Computed values

Boltzmann equation in PET-MAD, on a structure that the potential relaxed and DFT didn't run on rhombohedral ordered Mg0.5Cd0.5S [R3m], temperature: 300 finished: thermal-conductivity-weighted median phonon mean free path at 300 K from the BTE with a machine-learning interatomic potential = 32.9 nm, lattice thermal conductivity κa at 300 K (Boltzmann transport, ML potential) = 10.54 W/m·K, lattice contribution to the thermal conductivity along b at 300 K (Boltzmann transport, ML interatomic potential) = 10.54 W/m·K, lattice thermal conductivity along the c axis at 300 K (BTE, MLIP) = 3.93 W/m·K